First-principles data

| crystal | case | functional | remark | result |
|---|---|---|---|---|
| Pd solute at the hcp Ru Σ7 (0001) twist grain boundary | substituting for Ru 3.2 Å from the boundary plane, one solute atom per 1.33 nm² | r2SCAN | this method missed its lab check | segregation energy relative to a substitutional site in bulk Ru (negative = favorable segregation) 0.11 eV |
| Al at the coincidence interface of Ru(0001) with N-terminated WC-type TaN(0001) | one solute atom per 1.01 nm², matched at 16:13 surface cells, rotated by 13.9°, TaN strained by 2.2% and 2.2% | r2SCAN | not checked against measurements; an idealized interface, with no sites tried inside the TaN | lowest segregation energy, referenced to a substitutional site in bulk Ru (negative values favour segregation) -0.96 eV |
| Zr at the Ru/TiN coincidence phase boundary, (0001) plane of Ru against the N-terminated (111) plane of TiN | one solute atom per 1.01 nm², matched at 16:13 surface cells, rotated by 13.9°, TiN strained by 0.3% and 0.3% | RPBE | not checked against measurements; an idealized interface, with no sites tried inside the TiN | lowest segregation energy, referenced to a substitutional site in bulk Ru (negative values favour segregation) -2.61 eV |